isolated neutral Si–Cs atom pair, lowest-lying state found, unrestricted orbitals / scalar-relativistic PBE0 (remark: unlike r2SCAN's) / Nα − Nβ at R = 1.1 Å: 1 / Nα − Nβ at R = 2.4 Å: 1
gas-phase reaction Ti(OSiMe3)4 → Ti(OSiMe3)3 + OSiMe3 / ωB97M(2)//PBE0-D3(BJ) (remark: not checked against measurements) / bond dissociation energy at 298 K (as an enthalpy): 493.2 kJ/mol
Ir(111) surface reaction CF3COCHCOCF3(ad) → CF3C(O)CC(CF3)O(ad) + H(ad), hfac: hexafluoroacetylacetonate / RPBE//rev-vdW-DF2 / intrinsic activation energy of the surface step, from the adsorbed reactant: 0.65 eV
reaction [MoO2(OH)2(H2O)] + C2H5NO2 ⇌ [MoO2(C2H4NO2)(OH)(H2O)] + H2O in aqueous solution, ligand, in any protonation state: acetohydroxamate / ωB97M-V/C-PCM//B3LYP-D4 with no outer waters (remark: not checked against measurements, and ωB97M-V/SMD's mean absolute error on binding constants is 8.1 log units) / log10(Keq) at T = 25 °C: 7.4
amorphous indium gallium zinc oxide with an atomic ratio of In:Ga:Zn = 5:1:3, In atom (bonded to 6 O at 2.04 to 2.49 Å), quenched structure 2, no defects / HSE06 on r2SCAN geometries (remark: such values missed their lab check, which had only other elements; a learned potential made the glass) / ¹¹⁵In nuclear quadrupole coupling constant (C_Q): 296 MHz
aqueous cleavage of the Si-H bond of SiH(SiH3)2-H (a cluster model of silicon) by water (helped by ethylenediamine), 1 M etchant, 3 more waters treated explicitly, associative channel / ωB97M-V/C-PCM//B3LYP-D4 (remark: this method missed its lab check; the change with temperature is unreliable) / per-bond log10 TST rate (rate in s⁻¹) for 1 M etchant at T = 80 °C: -0.9
amorphous Si3N4 with 4.3 NH2 and 4.3 NH per nm², reaction N-H* + Ti(NMe2)4 → N-Ti(NMe2)3* + HNMe2 (Ti(NMe2)4 = tetrakis(dimethylamido)titanium) at a full inhibitor layer of acetic acid (bound by AcOH + NH2* → C2H3O2* + NH3; 4.3 per nm²), less one molecule per cell,, 1.16 nm² cell, gas at 10 Pa / transition-state theory on HSE06-D3(BJ)//r2SCAN+rVV10 (remark: not checked against measurements; from a constrained structure, not a true saddle; its edge-sharing tetrahedra may be unusually reactive; one patch of a glass that a learned potential made; the slab has a lower form; with estimated vibrations) / lg(r_net / s⁻¹) per site, competing pathways excluded, T = 150 °C: -6.3 / lg(r_net / s⁻¹) per site, competing pathways excluded, T = 250 °C: -5.9 / lg(r_net / s⁻¹) per site, competing pathways excluded, T = 350 °C: -5.6
H interstitial defect in amorphous InGaZnO4, number of atoms: 168, sample index: 8 / HSE06 + transition-state theory with r2SCAN prefactors (remark: a learned potential made the glass; the activation energy is too high, to judge by measurements; corrected for the glass's own relaxation) / log10 of the defect diffusion coefficient in cm²/s for charge state +1 at 100 °C: -19.3 / log10 of the defect diffusion coefficient in cm²/s for charge state +1 at 200 °C: -15.7 / log10 of the defect diffusion coefficient in cm²/s for charge state +1 at 300 °C: -13.3 / log10 of the defect diffusion coefficient in cm²/s for charge state +1 at 400 °C: -11.6
oxygen vacancy near the Al2O3/GaN(0001) interface, a-Al2O3 on Ga-face GaN(0001), interface 1, 0.8 Å into the a-Al2O3, 2 Al + 1 Ga neighbours / HSE06 (remark: one site in one model; a lower structure may be missing; this method missed its lab check; includes rebonding) / mass-weighted distortion ΔQ (+2/0): 12.5 amu^½ Å
SiH2Cl2 on anatase TiO2(101) after fluorination to 5.2 terminal and 5.2 bridging F per nm², 0.86 intact molecules per nm² / r2SCAN+rVV10 / adsorbate net charge from Bader analysis: 0.04 e / change in vacuum level on adsorption: -0.26 eV
gaseous MoO2ClI, name: chloroiododioxomolybdenum / CCSD(T)//ωB97X-D3(BJ) (remark: not checked against measurements; includes a large, rough spin-orbit shift) / AIE: 10.04 eV
the gas-phase dissociation SiF2(OSiH3) → SiF(OSiH3) + F / r2SCAN-D4//ωB97X-D3(BJ) (remark: not checked against measurements) / bond strength (BDE, 0 K): 4.84 eV
aqueous conversion of [Cd(C3H2O4)(H2O)6] (distorted capped trigonal prismatic, singlet, ligand bound by 1 carboxyl O) to [Cd(C3H2O4)(H2O)3] (trigonal bipyramidal, singlet, ligand bound by 2 carboxyl O), balanced by liquid water; ligand, in any protonation state: malonate / LC-ωPBE-D3(BJ)/SMD//B3LYP-D4 with no outer waters (remark: not checked against measurements) / standard-state Gibbs free energy change (25 °C): -31.5 kJ/mol
Cp adsorbed on Si-terminated TiSi(210) (axes b < c < a) / optB88-vdW//rev-vdW-DF2 (remark: the same calculation in rev-vdW-DF2 missed its lab check) / formation energy relative to CH4(g) and H2(g): 4.54 eV
orthorhombic Ag1 Ca2 Si3 [Fmmm], r2SCAN-optimized geometry with lattice parameters a < b < c / LAK / (ρ₀λ)_a, constant mean free path: 49.3 ×10⁻¹⁶ Ω m² / b-axis ρ₀λ figure of merit in the constant-mean-free-path approximation: 114 ×10⁻¹⁶ Ω m² / ρλ along the c axis at constant λ: 75.8 ×10⁻¹⁶ Ω m² / ρ0λ from the directionally averaged conductivity in the constant-mean-free-path approximation: 71.0 ×10⁻¹⁶ Ω m²
electron-impact ion-pair formation from gas-phase SnH2Br2 giving SnH2Br⁺ and Br⁻ / B2GP-PLYP-D3(BJ)//ωB97X-D3(BJ) (remark: not checked against measurements) / thermochemical threshold at 0 K: 7.77 eV
gaseous Ta(NtBu)Br, name: bromo(tert-butylimido)tantalum / binary-encounter-Bethe (BEB) theory on Hartree-Fock orbitals with an ωB97M-V threshold (remark: not checked against measurements; Hartree-Fock's electronic state may differ from DFT's; a ground state's spin is unsure; spin-contaminated) / total cross section for ionization by electron impact at 50 eV: 20.9 Å² / total cross section for ionization by electron impact at 70 eV: 21.7 Å² / total cross section for ionization by electron impact at 100 eV: 20.8 Å² / total cross section for ionization by electron impact at 200 eV: 16.2 Å² / total cross section for ionization by electron impact at 500 eV: 9.37 Å² / total cross section for ionization by electron impact at 1000 eV: 5.65 Å²
tetragonal rutile O₂Sn, erbium at the tin position, charge -1, no free-carrier scattering, 1e20 defects/cm³, averaged over directions / r2SCAN + T-matrix and Boltzmann transport (remark: this method missed its lab check on dopants that give free carriers; the defect's scattering is probably a little low) / κ_lat at 300 K with the defect modeled as a pure force-constant perturbation: 39.6 W m⁻¹ K⁻¹
amorphous HfO2 with 6.7 OH per nm², reaction Ru(tmm)(CO)3 → Ru(tmm)(CO)2* + CO (Ru(tmm)(CO)3 = tricarbonyl(trimethylenemethane)ruthenium), 1.19 nm² cell, gas at 10 Pa / transition-state theory on ωB97M-V//r2SCAN+rVV10 (remark: r2SCAN+rVV10 missed its lab check on sticking probabilities; one patch of a glass that a learned potential made; with estimated vibrations) / activation energy for reaction out of the adsorbed state from the Arrhenius equation at 250 °C: 1.62 eV / common logarithm of the forward reaction rate coefficient (per second, from the adsorbed state) at 250 °C: -3.0 / log10 kr (reverse reaction, kr in s⁻¹) at 250 °C: 6.7 / log10 of the reaction probability per impingement at T = 250 °C: -12.1
amorphous In-Ga-O with In:Ga = 2:1, In atom (bonded to 5 O; 2.87 Å from the defect) at an O vacancy holding one H (charge -1; as H on metal; the missing O was bonded to 2 In and 1 Ga; nearest metals In at 1.4 Å, In at 1.9 Å, Ga at 2.2 Å, In at 3.4 Å and In at 3.4 Å) / r²SCAN (remark: such values missed their lab check, which had only other elements; a learned potential made the glass; metals trap two of the electrons, and in HSE06 such forms are almost never as stable as charge +1) / ¹¹⁵In nuclear quadrupole coupling constant (C_Q): 289 MHz / electric field gradient asymmetry parameter: 0.70
attack by OH⁻(aq) on the SiON model cluster Si(NHSiH3)2(OH)-OSiH3 with rupture of the Si–O bond, 1 M etchant, 3 more waters treated explicitly, associative channel / PBE0-D3(BJ)/SMD//B3LYP-D4 (remark: this method missed its lab check) / Δ‡G at 25 °C (greatest increase from the reactants or any preceding local minimum): 44.6 kJ/mol / per-bond log10 TST rate (rate in s⁻¹) for 1 M etchant at T = 25 °C: 5.0
amorphous indium gallium zinc oxide with an atomic ratio of In:Ga:Zn = 1:1:2, Zn atom (bonded to 4 O; 2.75 Å from the defect) at interstitial H (charge -1; as a hydroxyl; nearest metals Zn at 2.3 Å, Zn at 2.4 Å, In at 2.5 Å, Zn at 2.8 Å and Zn at 3.1 Å) / r²SCAN (remark: not checked against measurements; a learned potential made the glass; metals trap two of the electrons, and in HSE06 such forms are almost never as stable as charge +1; without the cell's charged background, about 0.2 eV higher per unit of positive charge; with the core hole its sign may differ) / Zn 1s XPS binding energy shift (initial-state approximation) referenced to the mean of all Zn sites in the defect-free film: -0.16 eV / initial-state Zn 1s core-level shift (CLS) from the same atom's binding energy in the pristine structure: -0.04 eV
gas-phase reaction MoCl5 + Si(OH)(OSiH3)3 → Mo(OH)Cl4 + SiCl(OSiH3)3, second reactant: a molecular model of a lone silanol; surface modeled: silica / ωB97M-V//ωB97X-D3(BJ) (remark: not checked against measurements) / H(TS) − H(separated reactants) at 298 K on the doublet (S = 1/2) surface: 32.8 kJ/mol
reaction Ru(PhEt)(chd)* → Ru(chd)* + PhEt* on Ru(0001) precovered with 1.3 PhEt per nm², 1.59 nm² cell, PhEt: ethylbenzene, chd: 1,3-cyclohexadiene / harmonic transition-state theory on RPBE//rev-vdW-DF2 (remark: the saddle is mainly another motion than the bond's breaking; may be too fast, as any rise to the separated fragments isn't counted; the reactant is unbound in this method, so this means little) / decadic logarithm of the forward rate coefficient in s⁻¹ at 200 °C: -2.9 / decadic logarithm of the forward rate coefficient in s⁻¹ at 300 °C: 0.0 / decadic logarithm of the forward rate coefficient in s⁻¹ at 400 °C: 2.0